amorphous Ga<sub>2</sub>O<sub>3</sub>, Ga atom (bonded to 4 O; 3.27 Å from the defect) at an O vacancy (charge +2; the missing O was bonded to 3 Ga; nearest metals Ga at 2.1 Å, Ga at 2.2 Å, Ga at 3.0 Å, Ga at 3.1 Å and Ga at 3.3 Å) | HSE06 on r²SCAN geometries (remark: such values missed their lab check; a learned potential made the glass) | quadrupole coupling C_Q of ⁷¹Ga: 17.3 MHz
amorphous indium-gallium oxide (1:5 In:Ga), Ga atom (bonded to 5 O at 1.88 to 2.00 Å) (the higher in coupling of 2 such), sample 4, generated by quenching, no defect introduced | r²SCAN with semicore states (remark: such values missed their lab check; a learned potential made the glass) | quadrupole coupling C_Q of ⁷¹Ga: 9.5 MHz
amorphous gallium-zinc oxide (5:1 Ga:Zn), Ga atom (bonded to 4 O and 1 H; to 6 O without the defect; 2.13 Å from the defect) at an O vacancy holding one H (charge +1; as H on metal; the missing O was bonded to 3 Ga; nearest metals Ga at 1.8 Å, Ga at 2.3 Å, Ga at 3.1 Å, Zn at 3.1 Å and Ga at 3.5 Å) | HSE06 on r²SCAN geometries (remark: such values missed their lab check; a learned potential made the glass; the sign means little, as η is near 1) | quadrupole coupling C_Q of ⁷¹Ga: 17.4 MHz
amorphous gallium-zinc oxide (2:1 Ga:Zn), Ga atom (bonded to 4 O; 3.77 Å from the defect) at an O vacancy (charge +2; the missing O was bonded to 2 Ga and 1 Zn; nearest metals Zn at 1.9 Å, Ga at 2.5 Å, Ga at 2.8 Å, Ga at 2.8 Å and Ga at 3.2 Å) | HSE06 on r²SCAN geometries (remark: such values missed their lab check; a learned potential made the glass) | quadrupole coupling C_Q of ⁷¹Ga: 11.7 MHz